Calculated properties

We ran rev-vdW-DF2//PBE0-D3(BJ) on the gas-phase reaction CoCp2 → Co + [CH]1[CH][CH][CH]([CH]2[CH][CH][CH][CH]2)[CH]1 (remark: the same calculation in ωB97M-V missed its lab check on main-group barriers; the saddle lies below the separated products; a ground state's spin is unsure; a bond opens before this saddle, over an unknown barrier; the products need a change of spin) and found that its activation enthalpy ΔH‡ at 298 K, one step is 253.4 kJ mol⁻¹.
When the gas-phase protolysis Ga(CH3)3 + HCOOH → Ga(HCOO)(CH3)2 + CH4 is calculated with CCSD(T)//ωB97X-D3(BJ) (remark: the same calculation in ωB97M-V missed its lab check on activation energies; its basis overbinds saddles with such heavy atoms, so the barrier is probably too low), the enthalpy barrier at 298 K with respect to the free reactants on the singlet potential energy surface is -26.8 kJ mol⁻¹.
We ran ωB97M-V//ωB97X-D3(BJ) on the gas-phase abstraction Cu(iPr-amd) + Cl → Cu(CH3CH(CH3)NC(CH3)NC(CH3)CH3) + HCl (iPr-amd: N,N'-diisopropylacetamidinate) (remark: this method missed its lab check on activation energies; the saddle lies below the separated products) and found that its ΔH‡(298 K) relative to separated reactants on the doublet surface is -129.7 kJ mol⁻¹.
When the gas-phase reaction Pt(MeCp)(CH3)3 → Pt(CH3)2 + cyclo[C(CH3)CH(CH3)CHCHCH] is calculated with ωB97M-V//PBE0-D3(BJ) (remark: this method missed its lab check on main-group barriers), the activation enthalpy ΔH‡ at 298 K, one step is 195.4 kJ mol⁻¹.
When the gas-phase reaction RhCp(CO)2 + NH3 → Rh(NH2)(CO)2 + CpH is calculated with PBE0-D3(BJ) (remark: not checked against measurements; the saddle lies below the separated products; the barrier from the reactants' complex may be much higher), the single-step enthalpy of the transition state relative to separated reactants at 298 K is 119.5 kJ mol⁻¹ and the S(TS) − ΣS(separated reactants) at 298 K and 1 bar, one step is -150 J/(mol K).
When the gas-phase reaction Si(iPr)(NMe2)3 → SiH(NMe2)3 + propene is calculated with ωB97M(2)//PBE0-D3(BJ) (remark: not checked against measurements), the ΔH‡_298K for a single step is 359.1 kJ mol⁻¹.
When the gas-phase reaction AsH2(tBu) + NH3 → AsH(tBu)(NH2) + H2 is calculated with r²SCAN-D4//PBE0-D3(BJ) (remark: not checked against measurements; the barrier from the reactants' complex may be much higher), the single-step enthalpy of the transition state relative to separated reactants at 298 K is 212.5 kJ mol⁻¹.
We ran r²SCAN-D4//PBE0-D3(BJ) on the gas-phase reaction SiCl3OCH(CH3)2 → CH3CHCH2 + SiCl3OH (remark: the same calculation in ωB97M-V missed its lab check on main-group barriers) and found that its activation enthalpy ΔH‡ at 298 K, one step is 201.1 kJ mol⁻¹.
We ran CCSD(T)//PBE0-D3(BJ) on the gas-phase reaction SiH4 + H2S → SiH3(SH) + H2 (remark: not checked against measurements; the barrier from the reactants' complex may be much higher) and found that its single-step enthalpy of the transition state relative to separated reactants at 298 K is 211.6 kJ mol⁻¹.
When the gas-phase addition MoO2I2 + SiH2Cl2 → MoO(SiH2ClO)ClI2 is calculated with r²SCAN-D4//ωB97X-D3(BJ) (remark: not checked against measurements), the enthalpy barrier at 298 K with respect to the free reactants on the singlet potential energy surface is 63.7 kJ mol⁻¹.
When the gas-phase reaction Hf(CH3O)(MeCp)2(CH3) + cyclo[NHSiH2NHSiH2] → Hf(cyclo[NSiH2NHSiH2])(MeCp)2(CH3) + CH3OH (second reactant: a molecular model of a silazane ring of two Si; surface modeled: silicon nitride) is calculated with ωB97M-V//ωB97X-D3(BJ) (remark: not checked against measurements; a structure keeps a stray imaginary mode; part of the path wasn't followed, so the barrier may be higher), the enthalpy barrier at 298 K with respect to the free reactants on the singlet potential energy surface is 42.3 kJ mol⁻¹.
We ran optB88-vdW//PBE0-D3(BJ) on the gas-phase reaction Mo(CH2CHCH2)4 → Mo(CH2CHCH2)2(CH2CHCH) + CH3CHCH2 (remark: the same calculation in ωB97M-V missed its lab check on main-group barriers) and found that its activation enthalpy ΔH‡ at 298 K, one step is 218.1 kJ mol⁻¹.
When the gas-phase reaction Si(NMe2)4 + NH3 → Si(NH2)(NMe2)3 + HNMe2 is calculated with ωB97M(2)//PBE0-D3(BJ) (remark: not checked against measurements; the barrier from the reactants' complex may be much higher), the single-step enthalpy of the transition state relative to separated reactants at 298 K is 153.7 kJ mol⁻¹.
When the gas-phase formation of GeCl$_{3}$OCH$_{3}$ and HCl from GeCl$_{4}$ and CH$_{3}$OH by protonolysis is calculated with PW6B95-D3(BJ)//ωB97X-D3(BJ) (remark: the same calculation in ωB97M-V missed its lab check on activation energies), the enthalpy barrier at 298 K with respect to the free reactants on the singlet potential energy surface is 70.6 kJ mol⁻¹.
We ran CCSD(T)//PBE0-D3(BJ) on the gas-phase reaction PEt3 + NH3 → PEt2(NH2) + C2H6 (remark: not checked against measurements; the barrier from the reactants' complex may be much higher) and found that its single-step enthalpy of the transition state relative to separated reactants at 298 K is 291.3 kJ mol⁻¹.
We ran r²SCAN+rVV10//PBE0-D3(BJ) on the gas-phase reaction Al(C2H5)Br2 → AlHBr2 + C2H4 (remark: the same calculation in ωB97M-V missed its lab check on main-group barriers; the saddle lies below the separated products) and found that its activation enthalpy ΔH‡ at 298 K, one step is 134.3 kJ mol⁻¹.
When the gas-phase reaction SbH2Br → SbH + HBr is calculated with PBE0-D3(BJ) (remark: not checked against measurements; the products need a change of spin), the ΔH‡_298K for a single step is 196.3 kJ mol⁻¹ and the molar entropy of activation for one step at 298 K and 1 bar is 10 J/(mol K).
We ran PW6B95-D3(BJ)//ωB97X-D3(BJ) on the gas-phase reaction Si(CH3)2(N(CH3)2)2 + HOSiH2OSiH2OH → Si(CH3)2(N(CH3)2)(OSiH2OSiH2OH) + HN(CH3)2 (second reactant: a molecular model of a pair of neighbouring silanols; surface modeled: silica) (remark: not checked against measurements; a proton relay through the neighboring OH wasn't searched, and can be far lower; part of the path wasn't followed, so the barrier may be higher) and found that its enthalpy barrier at 298 K with respect to the free reactants on the singlet potential energy surface is 20.0 kJ mol⁻¹.
We ran ωB97M(2)//PBE0-D3(BJ) on the gas-phase reaction Rh(hfac)(cod) + H2 → RhH(cod) + Hhfac (cod: 1,5-cyclooctadiene, hfac: hexafluoroacetylacetonato) (remark: not checked against measurements; the saddle lies below the separated products; oxidative addition wasn't searched) and found that its single-step enthalpy of the transition state relative to separated reactants at 298 K is 116.1 kJ mol⁻¹.
We ran ωB97M(2)//PBE0-D3(BJ) on the gas-phase reaction Zn(NMe2)2 + H2S → Zn(NMe2)(SH) + HNMe2 (remark: not checked against measurements; the reactants first form a complex; the barrier from the reactants' complex may be much higher) and found that its single-step enthalpy of the transition state relative to separated reactants at 298 K is -10.8 kJ mol⁻¹.
When the gas-phase reaction MoCpMe(CO)3 + SiH4 → MoCpH(CO)3 + SiH3Me is calculated with PBE0-D3(BJ) (remark: not checked against measurements; oxidative addition wasn't searched), the single-step enthalpy of the transition state relative to separated reactants at 298 K is 180.9 kJ mol⁻¹ and the S(TS) − ΣS(separated reactants) at 298 K and 1 bar, one step is -146 J/(mol K).
When the reaction AlH(CH$_{3}$)$_{2}$(g) + SiH$_{4}$(g) → AlH(SiH$_{3}$)(CH$_{3}$)(g) + CH$_{4}$(g) is calculated with ωB97M-V//ωB97X-D3(BJ) (remark: not checked against measurements), the enthalpy barrier at 298 K with respect to the free reactants on the singlet potential energy surface is 135.8 kJ mol⁻¹.
We ran CCSD(T)//PBE0-D3(BJ) on the gas-phase reaction Mo(EtCp)2H2 + H2 → Mo(EtCp)H3 + EtCpH (remark: not checked against measurements; the saddle lies below the separated products; the products need a change of spin; oxidative addition wasn't searched) and found that its single-step enthalpy of the transition state relative to separated reactants at 298 K is 293.5 kJ mol⁻¹.
We ran r²SCAN-D4//PBE0-D3(BJ) on the gas-phase reaction GeI4 + HF → GeFI3 + HI (remark: not checked against measurements; the barrier from the reactants' complex may be much higher) and found that its single-step enthalpy of the transition state relative to separated reactants at 298 K is 105.8 kJ mol⁻¹.